First-principles data

| formula | symmetry | system | theory | remark | highest Γ-point phonon frequency [cm^-1] |
|---|---|---|---|---|---|
| Sn3MgO4 | Amm2 | under +4.5% shear between [010] and [100] | DFT-LDA | without LO-TO splitting | 582 |